Simulation summary

Crystal & Case & Theory & Remark & Result \\
\hline
gaseous PMe & name: methylphosphorus & ωB97M-V//ωB97X-D3(BJ) & - & P 3p share of the orbital emptied by vertical ionization 93 %; H 1s share of the orbital emptied by vertical ionization 6 %; root-mean-square radius of the orbital emptied by vertical ionization 1.5 Å \\
gaseous P(NH2) & name: amidophosphorus & ωB97M-V//ωB97X-D3(BJ) & a ground state's spin is unsure & P 3p share of the orbital emptied by vertical ionization 74 %; N 2p share of the orbital emptied by vertical ionization 24 %; root-mean-square radius of the orbital emptied by vertical ionization 1.6 Å \\
gaseous P(OH)2 & name: dihydroxophosphorus & ωB97M-V//ωB97X-D3(BJ) & - & P 3p share of the orbital emptied by vertical ionization 76 %; O 2p share of the orbital emptied by vertical ionization 21 %; root-mean-square radius of the orbital emptied by vertical ionization 1.5 Å \\
gaseous PBr2 & name: phosphorus dibromide & ωB97M-V//ωB97X-D3(BJ) & - & P 3p share of the orbital emptied by vertical ionization 68 %; Br 4p share of the orbital emptied by vertical ionization 30 %; root-mean-square radius of the orbital emptied by vertical ionization 1.8 Å \\
gaseous P(SH)2 & name: bis(sulfanyl)phosphorus & ωB97M-V//ωB97X-D3(BJ) & - & P 3p share of the orbital emptied by vertical ionization 64 %; S 3p share of the orbital emptied by vertical ionization 34 %; root-mean-square radius of the orbital emptied by vertical ionization 1.9 Å \\
gaseous PFBr & name: bromofluorophosphorus & ωB97M-V//ωB97X-D3(BJ) & - & P 3p share of the orbital emptied by vertical ionization 74 %; Br 4p share of the orbital emptied by vertical ionization 17 %; F 2p share of the orbital emptied by vertical ionization 7 %; root-mean-square radius of the orbital emptied by vertical ionization 1.6 Å \\
gaseous PH2(OSiMe3) & name: (trimethylsiloxy)phosphine & ωB97M-V//ωB97X-D3(BJ) & - & P 3p share of the orbital emptied by vertical ionization 54 %; O 2p share of the orbital emptied by vertical ionization 16 %; P 3s share of the orbital emptied by vertical ionization 14 %; H 1s share of the orbital emptied by vertical ionization 11 %; root-mean-square radius of the orbital emptied by vertical ionization 1.6 Å \\
gaseous PH2(iPr) & name: isopropylphosphine & ωB97M-V//ωB97X-D3(BJ) & - & P 3p share of the orbital emptied by vertical ionization 69 %; P 3s share of the orbital emptied by vertical ionization 11 %; C 2p share of the orbital emptied by vertical ionization 11 %; H 1s share of the orbital emptied by vertical ionization 6 %; root-mean-square radius of the orbital emptied by vertical ionization 1.7 Å \\
gaseous NbF5(PH3) & name: pentafluoro(phosphine)niobium & ωB97M-V//ωB97X-D3(BJ) & - & P 3p share of the orbital emptied by vertical ionization 57 %; F 2p share of the orbital emptied by vertical ionization 20 %; P 3s share of the orbital emptied by vertical ionization 8 %; H 1s share of the orbital emptied by vertical ionization 7 %; root-mean-square radius of the orbital emptied by vertical ionization 1.8 Å \\
gaseous PI2 & name: phosphorus diiodide & ωB97M-V//ωB97X-D3(BJ) & - & P 3p share of the orbital emptied by vertical ionization 64 %; I 5p share of the orbital emptied by vertical ionization 35 %; root-mean-square radius of the orbital emptied by vertical ionization 2.0 Å \\
gaseous AlH3(PMe3) & name: trihydrido(trimethylphosphine)aluminium & ωB97M-V//ωB97X-D3(BJ) & - & P 3p share of the orbital emptied by vertical ionization 41 %; H 1s share of the orbital emptied by vertical ionization 25 %; Al 3p share of the orbital emptied by vertical ionization 12 %; C 2p share of the orbital emptied by vertical ionization 10 %; P 3s share of the orbital emptied by vertical ionization 6 %; root-mean-square radius of the orbital emptied by vertical ionization 2.1 Å \\
gaseous PH2(NCO) & name: (isocyanato)phosphine & ωB97M-V//ωB97X-D3(BJ) & - & P 3p share of the orbital emptied by vertical ionization 45 %; N 2p share of the orbital emptied by vertical ionization 22 %; P 3s share of the orbital emptied by vertical ionization 12 %; O 2p share of the orbital emptied by vertical ionization 11 %; H 1s share of the orbital emptied by vertical ionization 6 %; root-mean-square radius of the orbital emptied by vertical ionization 1.9 Å \\